Calculated properties

At the DFT (r2SCAN) level, YPdSn in Pnma shows a states at the Fermi level per eV per atom of its element (Y 4d) of 0.56, a states at the Fermi level per eV per atom of its element (Pd 4d) of 0.21, a states at the Fermi level per eV per atom of its element (Sn 5s) of 0.021 and a states at the Fermi level per eV per atom of its element (Sn 5p) of 0.42.
According to DFT (r2SCAN), Ni₄Sc₂YGe₄ in Immm has a states at the Fermi level per eV per atom of its element (Y 4d) of 0.58, a states at the Fermi level per eV per atom of its element (Sc 3d) of 0.39, a states at the Fermi level per eV per atom of its element (Ni 3d) of 0.43, a states at the Fermi level per eV per atom of its element (Ge 4s) of 0.010 and a states at the Fermi level per eV per atom of its element (Ge 4p) of 0.25.
According to DFT (r2SCAN), Al₄GaCu₇ in P1̄ has a states at the Fermi level per eV per atom of its element (Cu 3d) of 0.062, a states at the Fermi level per eV per atom of its element (Ga 4s) of 0.041, a states at the Fermi level per eV per atom of its element (Ga 4p) of 0.31 and a states at the Fermi level per eV per atom of its element (Al 3p) of 0.21.
At the DFT (r2SCAN) level, GaCo₂La₂C in Immm shows a states at the Fermi level per eV per atom of its element (La 5d) of 0.65, a states at the Fermi level per eV per atom of its element (La 4f) of 0.061, a states at the Fermi level per eV per atom of its element (Co 3d) of 0.53, a states at the Fermi level per eV per atom of its element (Ga 4s) of 0.007, a states at the Fermi level per eV per atom of its element (Ga 4p) of 0.37 and a states at the Fermi level per eV per atom of its element (C 2p) of 0.15.
According to DFT (r2SCAN), ScHfFe2 in P4/mmm has a states at the Fermi level per eV per atom of its element (Sc 3d) of 0.41, a states at the Fermi level per eV per atom of its element (Hf 5d) of 0.37 and a states at the Fermi level per eV per atom of its element (Fe 3d) of 0.91.
According to DFT (r2SCAN), MgBa in Imma has a states at the Fermi level per eV per atom of its element (Ba 5d) of 1.42.
At the DFT (r2SCAN) level, MoP2 in C2/m shows a states at the Fermi level per eV per atom of its element (Mo 4d) of 0.39 and a states at the Fermi level per eV per atom of its element (P 3p) of 0.093.
According to DFT (r2SCAN), SrCa3Pt in Cmmm has a states at the Fermi level per eV per atom of its element (Sr 4d) of 0.81, a states at the Fermi level per eV per atom of its element (Ca 3d) of 0.43 and a states at the Fermi level per eV per atom of its element (Pt 5d) of 0.096.
According to DFT (r2SCAN), Ce4PaS10 in I4/m has a states at the Fermi level per eV per atom of its element (Ce 5d) of 0.023, a states at the Fermi level per eV per atom of its element (Ce 4f) of 2.51, a states at the Fermi level per eV per atom of its element (Pa 6d) of 0.021, a states at the Fermi level per eV per atom of its element (Pa 5f) of 0.11 and a states at the Fermi level per eV per atom of its element (S 3p) of 0.024.
According to DFT (r2SCAN), Pt₂IrFe₃ in P4/mmm has a states at the Fermi level per eV per atom of its element (Fe 3d) of 0.58, a states at the Fermi level per eV per atom of its element (Ir 5d) of 0.43 and a states at the Fermi level per eV per atom of its element (Pt 5d) of 0.25.
According to DFT (r2SCAN), GaFe₂Si in P4/mmm has a states at the Fermi level per eV per atom of its element (Fe 3d) of 1.28, a states at the Fermi level per eV per atom of its element (Ga 4s) of 0.002, a states at the Fermi level per eV per atom of its element (Ga 4p) of 0.092 and a states at the Fermi level per eV per atom of its element (Si 3p) of 0.073.
According to DFT (r2SCAN), RhRuMnZr in F4̄3m has a states at the Fermi level per eV per atom of its element (Zr 4d) of 0.52, a states at the Fermi level per eV per atom of its element (Mn 3d) of 0.37, a states at the Fermi level per eV per atom of its element (Ru 4d) of 0.90 and a states at the Fermi level per eV per atom of its element (Rh 4d) of 0.50.
At the DFT (r2SCAN) level, Sc4RuIr in P4/mmm shows a states at the Fermi level per eV per atom of its element (Sc 3d) of 0.59, a states at the Fermi level per eV per atom of its element (Ru 4d) of 0.20 and a states at the Fermi level per eV per atom of its element (Ir 5d) of 0.58.
According to DFT (r2SCAN), ZrMgGe in Pnma has a states at the Fermi level per eV per atom of its element (Zr 4d) of 0.77, a states at the Fermi level per eV per atom of its element (Ge 4s) of 0.010 and a states at the Fermi level per eV per atom of its element (Ge 4p) of 0.15.
At the DFT (r2SCAN) level, RuTaZr in Cmcm shows a states at the Fermi level per eV per atom of its element (Zr 4d) of 0.33, a states at the Fermi level per eV per atom of its element (Ta 5d) of 0.44 and a states at the Fermi level per eV per atom of its element (Ru 4d) of 0.17.
According to r2SCAN+U, Ni₃CuO₆ in Cmmm has a states at the Fermi level per eV per atom of its element (Cu 3d) of 0.13, a states at the Fermi level per eV per atom of its element (Ni 3d) of 0.15 and a states at the Fermi level per eV per atom of its element (O 2p) of 0.096.